Simulation summary

compound & system & functional & defect's deepest level by DD-RSH-CAM, from the nearer band edge [eV] \\
\hline
wurtzite GaN & interstitial Ga (Ga$_{\mathrm{i}}$) & the study of a defect in DD-RSH-CAM (with r²SCAN's lattice and size correction) & 1.10 \\
yttrium aluminum garnet (Y$_{3}$Al$_{5}$O$_{12}$) & Ho at an interstitial site (Ho$_{\mathrm{i}}$) & the study of a defect in DD-RSH-CAM (with r²SCAN's lattice and size correction) & 1.59 \\